Computed values

With ωB97M-V//ωB97X-D3(BJ), we obtain for the gas-phase dissociation Pt(acac)⁺ → Pt + acac⁺ (rearranged) (acac: acetylacetonato) (remark: not checked against measurements; a ground state's spin is unsure) an energy of dissociation at 0 K of 4.02 eV. With ωB97M-V//ωB97X-D3(BJ), we obtain for gas-phase CO elimination from MnI(CO)3⁻ yielding MnI(CO)2⁻ (remark: not checked against measurements; the double hybrid and the other functionals disagree; spin-contaminated) an energy of dissociation at 0 K of 0.89 eV. Calculations on the gas-phase dissociation NMe2⁻ → MeN=CH2 + H⁻ (parent molecule: dimethylaminyl radical) with ωB97M-V//ωB97X-D3(BJ) (remark: not checked against measurements) yield an energy of dissociation at 0 K of 1.16 eV. With ωB97M-V//ωB97X-D3(BJ), we obtain for the gas-phase fragmentation pathway [SbS]⁺ → [S]⁺ + Sb (remark: not checked against measurements) an energy of dissociation at 0 K of 6.25 eV. With ωB97M-V//ωB97X-D3(BJ), we obtain for gas-phase NCO elimination from GeCl3(NCO)⁻ yielding GeCl3⁻ (remark: not checked against measurements) an energy of dissociation at 0 K of 1.91 eV. With ωB97M-V//ωB97X-D3(BJ), we obtain for the fragmentation pathway [MoF2Cl4]⁺ → MoFCl4 + [F]⁺ (gas phase) (remark: not checked against measurements) an energy of dissociation at 0 K of 9.81 eV. Calculations on the gas-phase dissociation InH2Ph⁺ → InHPh + H⁺ with ωB97M-V//ωB97X-D3(BJ) (remark: not checked against measurements) yield an energy of dissociation at 0 K of 8.00 eV. With ωB97M-V//ωB97X-D3(BJ), we obtain for the gas-phase dissociation Sn(O)Me2⁻ → SnMe2⁻ + O (remark: not checked against measurements) an energy of dissociation at 0 K of 4.08 eV. Calculations on the gas-phase dissociation ZrCl2(OtBu)⁺ → ZrCl(OtBu)⁺ + Cl with ωB97M-V//ωB97X-D3(BJ) (remark: not checked against measurements) yield an energy of dissociation at 0 K of 4.69 eV. With ωB97M-V//ωB97X-D3(BJ), we obtain for the gas-phase dissociation MnO2F⁻ → MnOF + O⁻ (remark: not checked against measurements; unsure, as CCSD(T) disagrees; the double hybrid and the other functionals disagree; a ground state's spin is unsure; spin-contaminated) an energy of dissociation at 0 K of 5.20 eV. With ωB97M-V//ωB97X-D3(BJ), we obtain for the gas-phase dissociation SiH3(Me-amd)⁻ → SiH3 + Me-amd⁻ (Me-amd: N,N'-dimethylacetamidinato) (remark: not checked against measurements; the ion is at best metastable; a dipole-bound anion wouldn't show in this basis) an energy of dissociation at 0 K of 1.52 eV. With ωB97M-V//ωB97X-D3(BJ), we obtain for the gas-phase dissociation Fe(CO)3(NCMe)⁺ → Fe(CO)2(NCMe)⁺ + CO (NCMe: acetonitrile) (remark: not checked against measurements; far from the other functionals; a ground state's spin is unsure) an energy of dissociation at 0 K of 0.97 eV. Calculations on the gas-phase dissociation ZnEt(NEtMe)⁺ → ZnEt + NEtMe⁺ (rearranged) with ωB97M-V//ωB97X-D3(BJ) (remark: not checked against measurements) yield an energy of dissociation at 0 K of 0.94 eV. With ωB97M-V//ωB97X-D3(BJ), we obtain for the gas-phase dissociation WOF4(AsH3)⁻ → WOF4⁻ + AsH3 (remark: not checked against measurements) an energy of dissociation at 0 K of 0.11 eV. With ωB97M-V//ωB97X-D3(BJ), we obtain for the gas-phase dissociation Ru(NMe2)⁻ → Ru⁻ + NMe2 (remark: not checked against measurements; spin-contaminated; an atom's spin-orbit lowering may be too small) an energy of dissociation at 0 K of 2.06 eV. With ωB97M-V//ωB97X-D3(BJ), we obtain for the fragmentation pathway [MoCl2]⁺ → MoCl + [Cl]⁺ (gas phase) (remark: not checked against measurements) an energy of dissociation at 0 K of 8.23 eV. Calculations on the gas-phase dissociation Ni(CO)(PMe3)⁺ → Ni(CO) + PMe3⁺ with ωB97M-V//ωB97X-D3(BJ) (remark: not checked against measurements; the double hybrid and the other functionals disagree) yield an energy of dissociation at 0 K of 3.72 eV. Calculations on the reaction Fe(PF3)2⁺(g) → Fe(PF3)(g) + PF3⁺(g) with ωB97M-V//ωB97X-D3(BJ) (remark: not checked against measurements; a ground state's spin is unsure) yield an energy of dissociation at 0 K of 6.34 eV. With ωB97M-V//ωB97X-D3(BJ), we obtain for the gas-phase dissociation Hf(OMe)2⁺ → Hf(OMe)⁺ + OCH3 (remark: not checked against measurements) an energy of dissociation at 0 K of 4.91 eV. With ωB97M-V//ωB97X-D3(BJ), we obtain for the gas-phase dissociation Hf(OMe)4(NHMe2)⁺ (in loosely held pieces) → Hf(OMe)4⁺ + HNMe2 (remark: not checked against measurements; DFT may falsely share the charge between the ion's pieces) an energy of dissociation at 0 K of 2.06 eV. With ωB97M-V//ωB97X-D3(BJ), we obtain for the gas-phase dissociation Et2S2⁺ → CH3CH2SSCH2CH2 + H⁺ (parent molecule: diethyl disulfide) (remark: not checked against measurements) an energy of dissociation at 0 K of 9.88 eV. With ωB97M-V//ωB97X-D3(BJ), we obtain for the gas-phase dissociation AuMe(CNMe)⁺ → Au(CNMe) + CH3⁺ (CNMe: methyl isocyanide) (remark: not checked against measurements) an energy of dissociation at 0 K of 5.03 eV. Calculations on the gas-phase dissociation Mo(NtBu)(NH2)2⁻ → Mo(NH2)2 + NtBu⁻ with ωB97M-V//ωB97X-D3(BJ) (remark: not checked against measurements) yield an energy of dissociation at 0 K of 4.94 eV. With ωB97M-V//ωB97X-D3(BJ), we obtain for the gas-phase dissociation WCp2H⁻ → WCp2 + H⁻ (remark: not checked against measurements) an energy of dissociation at 0 K of 2.73 eV. With ωB97M-V//ωB97X-D3(BJ), we obtain for the gas-phase dissociation Rh(iPr-amd)(CO)⁻ → Rh(iPr-amd)⁻ + CO (iPr-amd: N,N'-diisopropylacetamidinato) (remark: not checked against measurements; a ground state's spin is unsure) an energy of dissociation at 0 K of 2.98 eV. With ωB97M-V//ωB97X-D3(BJ), we obtain for the reaction Ni(CO)(PF3)⁺(g) → Ni(CO)(g) + PF3⁺(g) (remark: not checked against measurements; the double hybrid and the other functionals disagree) an energy of dissociation at 0 K of 5.74 eV. Calculations on the gas-phase reaction LaF2⁻ → LaF⁻ + F with ωB97M-V//ωB97X-D3(BJ) (remark: not checked against measurements; the ion may have a lower form) yield an energy of dissociation at 0 K of 6.85 eV. With ωB97M-V//ωB97X-D3(BJ), we obtain for the fragmentation pathway [MoOBr3]⁺ → MoBr3 + [O]⁺ (gas phase) (remark: not checked against measurements) an energy of dissociation at 0 K of 11.06 eV. With ωB97M-V//ωB97X-D3(BJ), we obtain for the gas-phase dissociation CF3I⁻ → CF2I + F⁻ (remark: not checked against measurements) an energy of dissociation at 0 K of 3.03 eV. With ωB97M-V//ωB97X-D3(BJ), we obtain for the gas-phase dissociation HfEt⁻ → Hf + C2H5⁻ (remark: not checked against measurements; an atom's spin-orbit lowering may be too small; more diffuse functions might bind the anion more; the ion is at best metastable) an energy of dissociation at 0 K of 2.91 eV. With ωB97M-V//ωB97X-D3(BJ), we obtain for loss of NH2 from gas-phase TiCl(NH2)2⁺ to form TiCl(NH2)⁺ (remark: not checked against measurements) an energy of dissociation at 0 K of 3.79 eV. With ωB97M-V//ωB97X-D3(BJ), we obtain for the NH2⁻ + CuCl fragmentation channel of gas-phase CuCl(NH2)⁻ (remark: not checked against measurements; the double hybrid and the other functionals disagree) an energy of dissociation at 0 K of 4.31 eV.